First-principles data

1. unpassivated W(110) surface, reaction Pt(MeCp)Me3 → Pt(MeCp)Me2* + Me* (dissociative adsorption), 1.13 nm² surface cell: r2SCAN+rVV10 (remark: crowded by its periodic images) Bader net atomic charge on the reacting Pt atom, transition state -0.07 e, Bader net atomic charge on the reacting C atom, transition state -0.39 e